Formula & Symmetry & System & Theory & Remark & Result \\
\hline
gaseous Si(vinyl)Cl & - & name: chloro(vinyl)silicon & CCSD(T)//ωB97X-D3(BJ) & not checked against measurements & vertical ionization energy 9.05 eV; adiabatic ionization energy 8.59 eV; vertical electron affinity 0.80 eV; adiabatic electron affinity 1.10 eV; anion vertical detachment energy 1.25 eV \\
molecular N$_2$ at an interstitial site in a-InGaZnO$_4$ generated with a cooling rate of 270 K/ps & - & void-adjacent site where it sits as molecular N$_2$ in charge state 0, neither N bonded to a metal, E$_F$ at the CBM, relative to N$_2$ gas & r²SCAN & a learned potential made the glass; not checked against measurements; without dispersion; one site in one model & formation energy (charge 0) 0.71 eV \\
dried amorphous SiO2, with strained, exposed Si and 1.4 free OH per nm² & - & MoCl5 adsorbed, 1.45 nm² cell, gas at 10 Pa & transition-state theory on HSE06-D3(BJ)//r²SCAN+rVV10 & not checked against measurements; one patch of a glass that a learned potential made; the slab has a lower form & log10 of the equilibrium fractional coverage by the intact molecule, ignoring reactions (250 °C) -4.7 \\
a Se vacancy with added H near the interface of amorphous HfO2 on monolayer WSe2 & - & 1.6 Å into the monolayer WSe2 from interface 1 & HSE06+D3(BJ) & one site in one model; not checked against measurements & binding energy (positive if bound) relative to a free H atom (charge 0 before and after) 2.70 eV; binding energy (positive if bound) relative to a free H atom (charge -1 before and after) 2.74 eV; binding energy (positive if bound) relative to a free H atom (charge -2 before and after) 2.67 eV; binding energy (positive if bound) relative to a free H atom (Fermi level at mid-gap of monolayer WSe2) 2.70 eV; binding energy (positive if bound) relative to a free H atom (Fermi level at the CBM of monolayer WSe2) 2.67 eV \\
bare NiAl(110) & - & Ti atom (bonded to 4 I, and to Ni of the surface) of intact adsorbed TiI4, coverage 1.08 per nm² & PBEsol ΔSCF on r²SCAN+rVV10 geometries & not checked against measurements; at best metastable, as a reacted form is lower; less sure for a transition metal in a compound & core-level Ti 2p3/2 binding-energy shift (relative to Ti bonded to 4 I in gaseous titanium tetraiodide, after adding the adsorbate-free surface's work function) -3.40 eV \\
dissociative (e,2e) ionization of gas-phase Ta(SiH$_3$)Cl$_4$ to SiH$_3$⁺ and neutral TaCl$_4$ & - & - & PBE0-D3(BJ)//ωB97X-D3(BJ) & not checked against measurements & thermochemical threshold energy at 0 K 10.11 eV \\
hydroxylated ZrO$_2$($\bar{1}$11) in the monoclinic phase, with 4.5 bridging OH/nm² & - & reaction O-H* + Ru(tmm)(CO)3 → O-Ru(CO)3(tmm·H)* (Ru(tmm)(CO)3 = tricarbonyl(trimethylenemethane)ruthenium) at a full inhibitor layer of butanal (bound by butanal + H* → C4H9O*; 3.0 per nm²), simulation cell cross-section 1.33 nm² & r²SCAN+rVV10 & not checked against measurements & reaction energy (from the separated reactants to the adsorbed products) 0.84 eV \\
reaction HCl* → Cl* + H* on Al-terminated RuAl(100) precovered with 20.5 O per nm² & - & cell cross-section 1.07 nm^2 & RPBE//rev-vdW-DF2 & not checked against measurements; the surface itself rearranges; the layer rearranges into a lower form than its reference; an adsorbed state may be short-lived; the layer has a lower arrangement that the search missed; may include a further rebuilding of the surface & reaction energy (each species adsorbed separately) -0.75 eV \\
zinc-blende ZnS(110), with one H2S for each top Zn, a third of them split into SH and H & - & band of the torsion of SH bonded to Zn (mixed with the bend of SH bonded to three Zn; the higher in wavenumber of 2 such; one mode per cell), 1.2 nm² cell & r²SCAN+rVV10 & - & share of the named motion in the band 64 % \\
Fe(acac)3 adsorbed on bare Cu(111) & - & coverage 0.67 per nm², intact & r²SCAN+rVV10 & partly dissociated, with a bond stretched by over 18% & shortest bond from adsorbate Fe to surface Cu 2.60 Å; shortest bond from adsorbate C to surface Cu 2.39 Å; shortest bond from adsorbate O to surface Cu 2.04 Å; largest change in Fe-O bond length on adsorption 2.216 Å; largest change in C-C bond length on adsorption 0.034 Å; largest change in C-O bond length on adsorption 0.025 Å \\
tetrakis(dimethylamido)hafnium adsorbed on bare Pt(111) & - & molecularly adsorbed at 0.94 per nm² & vdW-DF2 & - & shortest bond from adsorbate Hf to surface Pt 2.92 Å \\
tetragonal yttrium dicarbide & I4/mmm & - & r²SCAN with spin–orbit coupling + Boltzmann transport & the same calculation in r2SCAN missed its lab check & phonon-limited resistivity at 295 K (along a) 18.1 μΩ cm; phonon-limited resistivity at 295 K (along c) 9.77 μΩ cm; phonon-limited resistivity at 295 K (averaged over directions) 14.1 μΩ cm \\
gaseous GeF4(thf)⁻ & - & doublet, in loosely held pieces, anion of: tetrafluoro(tetrahydrofuran)germanium & ωB97X-D3(BJ) & - & shortest Ge-F distance 1.772 Å; Ge-O distance 5.219 Å \\
diffusion of the Si vacancy in bulk NiSi2 & - & - & RPBE & the same calculation in r2SCAN missed its lab check & migration barrier 1.20 eV \\
amorphous In-Ga-Zn oxide (In:Ga:Zn = 2:3:1) & - & O atom (bonded to 2 In and 1 Ga; to 3 In and 1 Ga without the defect; 1.75 Å from the defect) at an O vacancy (charge +2; the missing O was bonded to 1 In and 2 Ga; nearest metals Ga at 2.2 Å, In at 2.3 Å, Ga at 2.4 Å, Ga at 3.4 Å and Zn at 3.5 Å) & r²SCAN & not checked against measurements; a learned potential made the glass; without the cell's charged background, about 0.2 eV higher per unit of positive charge; with the core hole its sign may differ & initial-state O 1s binding-energy shift (relative to its element's mean in the defect-free film) 0.53 eV; initial-state O 1s binding-energy shift (relative to the same atom without the defect) 0.47 eV \\
diamond cubic Si & Fd-3m & C on Si's site next to In on Si's site, in its lowest form at each charge & DD-r²SCAN & - & lowest principal value of the elastic dipole (positive if it expands the crystal) (charge 0) -13.2 eV; middle principal value of the elastic dipole (positive if it expands the crystal) (charge 0) -6.4 eV; highest principal value of the elastic dipole (positive if it expands the crystal) (charge 0) -3.0 eV \\
bare (100) face of TiN & - & reaction MeSO3H → CH3SO2* + HO* (MeSO3H = methanesulfonic acid), simulation cell cross-section 1.16 nm² & rev-vdW-DF2//r²SCAN+rVV10 & not checked against measurements & reaction energy (from the separated reactants to the adsorbed products) -3.73 eV \\
sapphire (aluminum oxide) & - & carbon-on-aluminum substitution complexed with a nitrogen-on-oxygen substitution (C$_\text{Al}$–N$_\text{O}$), charge 0, atom: C with 1 N at 1.29 Å and 2 O at 1.36 to 1.37 Å, part of the defect & PBEsol ΔSCF on r²SCAN geometries & such values missed their lab check; less sure, as charge may have moved towards the hole & core-level C 1s binding-energy shift (relative to C on Al's site at charge +1) -2.03 eV \\
an isolated pair of neutral Rb and Sr atoms & - & lowest electronic state found, relative to the separate atoms & scalar-relativistic PBE0 & not checked against measurements & interaction energy (0.3 Å apart) 8910.2 eV; interaction energy (0.35 Å apart) 5981.0 eV; interaction energy (0.4 Å apart) 4156.9 eV; interaction energy (0.45 Å apart) 3020.1 eV; interaction energy (0.5 Å apart) 2231.6 eV; interaction energy (0.6 Å apart) 1200.3 eV \\
isolated neutral Zr–Mo atom pair & - & lowest electronic state obtained, classical binary collision, repulsive part of the potential only, molybdenum on zirconium at rest, incident energy in the lab frame & scalar-relativistic r²SCAN & not checked against measurements & nuclear stopping cross section (at 205 eV) 457 eV Å²; nuclear stopping cross section (at 616 eV) 920 eV Å²; nuclear stopping cross section (at 2052 eV) 1750 eV Å²; nuclear stopping cross section (at 6155 eV) 2740 eV Å² \\
amorphous HfO2 with 6.7 OH per nm² & - & reaction O-H* + Hf(MeCp)2Me(OMe) → O-Hf(MeCp)2(OMe)* + CH4 (Hf(MeCp)2Me(OMe) = methoxo(methyl)bis(methylcyclopentadienyl)hafnium) at a full inhibitor layer of bis(dimethylamino)dimethylsilane (bound by SiMe2(NMe2)2 + H* → SiC4H12N* + C2H7N; 1.7 per nm²), 1.19 nm² cell & r²SCAN+rVV10 & not checked against measurements; a surface atom is drawn up, over an unknown barrier; one patch of a glass that a learned potential made & reaction energy (from the separated reactants to the adsorbed products) -0.91 eV \\
interstitially dissolved C at the 53° asymmetric (12 -10 -2 3)/(-4 -6 10 13) grain boundary of hcp Ru & - & MLIP stability rank 90/123 (rank 1 most stable), solute coverage 0.77 atoms/nm² & r²SCAN & not checked against measurements & segregation energy from its most stable site in bulk Ru (negative if bound) -0.16 eV \\
TiSi2 & Cmcm & F trapped at a vacancy of Si, the lowest of the inequivalent Si sites & r²SCAN & not checked against measurements & log10 of the vacancies per host atom needed to trap half of the F (100 °C) -32.8; log10 of the vacancies per host atom needed to trap half of the F (400 °C) -18.4; log10 of the vacancies per host atom needed to trap half of the F (800 °C) -11.7 \\
aqueous conversion of [Co(C2H3O2)(H2O)5]⁺ (octahedral, quartet, ligand bound by 1 carboxyl O) to [Co(C2H3O2)(H2O)4]⁺ (octahedral, quartet, ligand bound by 2 carboxyl O) & - & balanced by liquid water; ligand, in any protonation state: acetate & PBE0-D3(BJ)/SMD//B3LYP-D4 with no outer waters & not checked against measurements & standard Gibbs energy change at 25 °C 1.8 kJ/mol \\